When Si–Si bond cleavage by aqueous HF₂⁻ at the (100)-like SiHF-Si edge site of the H-terminated Si10 cage cluster (with 3 extra explicit water molecules and 1 M etchant, via an associative route other than the lowest route identified) is calculated with ωB97M-V/C-PCM//B3LYP-D4 (remark: this method missed its lab check; rough, as a constrained structure stands in for a saddle), the effective activation Gibbs energy at 25 °C (maximum rise above the lowest preceding minimum, reactants included) is 73.6 kJ mol⁻¹.